DFT results

PBEsol ΔSCF on r2SCAN+rVV10 geometries gives a Ru atom (in C7H9Ru; bonded to 5 C, and to 3 O and Hf of the surface) of the adsorbed product of the step O-H* + Ru(EtCp)2 → O-Ru(EtCp)* + EtCpH on hydroxyl-covered monoclinic HfO2(-111) with OH densities of 2.3 nm⁻² (terminal) and 2.3 nm⁻² (bridging) (coverage 0.76 × 10¹⁴ cm⁻²) (remark: not checked against measurements; the product may have lower forms; less sure for a transition metal in a compound) a core-level Ru 3d5/2 binding-energy shift (relative to Ru bonded to 10 C in gaseous Ru(EtCp)2) of 0.19 eV.
r2SCAN ΔSCF on r2SCAN+rVV10 geometries gives a C atom (in C4H10Ga; bonded to 3 H and C; one of 2 alike) of the adsorbed product of the step N-H* + GaEt3 → N-GaEt2* + C2H6 on β-Si3N4(0001) slab terminated by 6.0 NH2 and 6.0 NH per square nanometer of surface (coverage 0.67 × 10¹⁴ cm⁻²) (remark: not checked against measurements; the product may have lower forms) a C 1s core-level shift with respect to C bound to 3 H and one C in gas-phase triethylgallium of -1.67 eV, an initial-state part of the C 1s shift (relative to C bonded to 3 H and C in gaseous GaEt3) of -0.54 eV and a final-state (screening) part of the C 1s shift (relative to C bonded to 3 H and C in gaseous GaEt3) of -1.13 eV.
RPBE on rescaled r2SCAN geometries gives interstitial H (H_i) in Ir (No. 225) (p(H2) = 1 bar, compound formation neglected) a log₁₀ c_eq (dissolved H atoms per host atom, T = 100 °C) of -17.0, a log₁₀ c_eq (dissolved H atoms per host atom, T = 400 °C) of -10.7 and a log₁₀ c_eq (dissolved H atoms per host atom, T = 800 °C) of -7.6.
PBEsol (partly with r2SCAN force constants) + T-matrix and Boltzmann transport predicts that C substituting for O (CO) in monoclinic Ga2O3 (neutral defect, C relaxed away from the ideal threefold O position shared by two Ga-centered tetrahedra, mean over all directions) (remark: the same calculation in r2SCAN missed its lab check) has a lattice thermal conductivity at room temperature for a defect concentration of 1 × 10¹⁷ cm⁻³ of 17.0 W/(m K), a phonon heat conductivity for 1 × 10¹⁸ defects per cubic centimetre at room temperature of 16.9 W/(m K), a lattice thermal conductivity κ_l (300 K, 1e19 defects/cm³) of 16.7 W/(m K), a phonon thermal conductivity at room temperature and a defect density of 1 × 10²⁰ cm⁻³ of 15.0 W/(m K) and a κ_ph (T = 300 K, n_def = 1 × 10²¹ cm⁻³) of 9.87 W/(m K).
rev-vdW-DF2 gives CH3CO on the (110) surface of molybdenum (remark: this method missed its lab check) a ΔE_f (vs. CH4(g), H2O(g), H2(g)) of 0.56 eV.
r2SCAN ΔSCF on r2SCAN+rVV10 geometries gives a C atom (in C12H34N4Zr; bonded to 3 H and C; C-C 1.52 Å) of reacted Zr(NEtMe)4 (turned into C12H34N4Zr (with H2 from the slab, on O)) on α-cristobalite SiO2(101) slab with single (Q3) silanols at a coverage of 4.9 nm⁻² (coverage 0.61 × 10¹⁴ cm⁻²) (remark: its lab check passed, but had no case like this; other products may be lower) a C 1s core-level binding energy (CLBE, from the surface's pre-adsorption vacuum level, aligned to one measured peak) of 290.63 eV.
PBE0-D3(BJ)//ωB97X-D3(BJ) gives the gas-phase dissociative electron attachment e⁻ + HfCp2F2 → HfCpF2 + Cp⁻ (remark: not checked against measurements) a 0 K thermochemical limit for the reaction of 2.13 eV.
ωB97M-V/SMD//B3LYP-D4 with no outer waters gives the aqueous [TaCl6]⁻ ion (octahedral, spin multiplicity 1) an energy of the highest occupied molecular orbital of -10.427 eV, a LUMO level (possibly a diffuse orbital) of -1.216 eV, a continuum solvation free energy ΔG_solv of -160.3 kJ/mol and a total dipole moment (COM origin) of 0.00 D.
optB88-vdW//rev-vdW-DF2 predicts that CH2C(CH)CH2 adsorbed on RhAl(110) exposing both Al and Rh atoms (remark: the same calculation in rev-vdW-DF2 missed its lab check) has a reaction energy of formation from gaseous CH4 and gaseous H2 of 4.47 eV.
HSE06 on r2SCAN geometries predicts that an O atom (bonded to 1 In, 1 Ga and 1 Zn; to 2 In, 1 Ga and 1 Zn without the defect; 2.91 Å from the defect) at an O vacancy holding two H (charge 0; as two H on metals; the missing O was bonded to 1 In, 1 Ga and 1 Zn; nearest metals Zn at 2.1 Å, In at 2.1 Å, Zn at 2.7 Å, Ga at 3.0 Å and Ga at 3.1 Å) in amorphous InGaZnO4 cooled from the melt at 3 K/ps (remark: such values missed their lab check; a learned potential made the glass) has a ¹⁷O C_Q of 5.77 MHz.
r²SCAN predicts that the N-Cl pair (NO–ClO) in monoclinic ZrO2 (charge 0, on the O site with 3 Zr at 2.05 to 2.16 Å and the O site with 4 Zr at 2.15 to 2.27 Å, atom: N with 4 Zr at 2.12 to 2.21 Å and 4 O at 2.56 to 2.72 Å, part of the defect) has a N Bader charge q (ground state) of -1.67 e.
BEEF-vdW on rescaled rev-vdW-DF2 geometries predicts that As in place of one Si atom in the top plane of the Si-terminated C54-TiSi2(111) surface (axes a < b < c) (remark: the same calculation in rev-vdW-DF2 missed its lab check on pure metals; the clean surface is partly reconstructed) has a substitution energy of As for Si (As referenced to gas-phase AsH3 minus 3/2 H2, Si to solid Si) of -1.34 eV and a segregation energy relative to the equivalent site 4.4 Å below the surface (negative if this site is favored) of -0.86 eV.
GGA-PBEsol predicts that interstitial Si in Hf2Si (I4/mcm) (remark: the same calculation in r2SCAN missed its lab check on diffusion in compounds) has a migration energy E_m (∥ c) of 0.42 eV and an activation energy for diffusion along c (formation + migration), stoichiometric crystal at 300 °C of 4.93 eV.
r2SCAN+rVV10 gives one CH4 molecule in Si27C18O45H54 model of porous organosilicate glass (SiCOH) with two methyls for every three silicon atoms (transition state with a closest contact of 2.41 Å between two H atoms, at the bottleneck of one cell, centered 2.71 Å from the nearest atom of the glass before insertion) (remark: the glass is a bond-switching model; the gas only turns or shifts at the saddle; one of the path's saddles is unconfirmed, so the barrier may be too low; a lower path may be missing) a QTAIM charge of the molecule of 0.00 e, a greatest distance between bonded atoms of the molecule of 1.092 Å, a maximum host-atom displacement of 0.25 Å and a deformation energy of the glass of 0.00 eV.
r2SCAN-D4//ωB97X-D3(BJ) gives the gas-phase dissociative ionization e⁻ + FeH2(CO)2 → FeH2(CO)⁺ (rearranged) + CO + 2 e⁻ (remark: not checked against measurements) a 0 K thermochemical limit for the reaction of 8.60 eV.
r2SCAN+rVV10 gives the short-circuited Pd/KNbO3/Pd heterostructure (tetragonal P4mm film, all layers (001)-oriented) (16 cation planes thick, ending in NbO2 below and KO above, fcc Pd strained to fit the film, abrupt single-domain model, polarized toward the top interface, reached by spontaneous reversal from the opposite polarity, planes counted from the interface that the polarization points away from) (remark: not checked against measurements) an electronic density of states D(E_F) in cation layer 1 of 0.079 per eV per cation, an electronic density of states D(E_F) in cation layer 2 of 0.0053 per eV per cation, an electronic density of states D(E_F) in cation layer 3 of 0.0062 per eV per cation, an electronic density of states D(E_F) in cation layer 4 of 0.00011 per eV per cation, an electronic density of states D(E_F) in cation layer 5 of 0.00038 per eV per cation and an electronic density of states D(E_F) in cation layer 6 of 3.9e-06 per eV per cation.